Computed values

| formula | system | functional | remark | quadrupole coupling C_Q of ¹¹⁵In [MHz] | field-gradient asymmetry η |
|---|---|---|---|---|---|
| low-density amorphous InGaZnO4 (5.24 g/cm³) | In atom (bonded to 5 O; 3.52 Å from the defect) at an O vacancy holding one H (charge -1; as H on metal; the missing O was bonded to 2 In and 1 Ga; nearest metals Ga at 1.8 Å, In at 2.2 Å, In at 2.5 Å, Ga at 3.2 Å and In at 3.5 Å) | DFT-r2SCAN | such values missed their lab check, which had only other elements; a learned potential made the glass; metals trap two of the electrons, and in HSE06 such forms are almost never as stable as charge +1; includes a lasting rearrangement of the glass; the sign means little, as η is near 1 | 169 | 0.90 |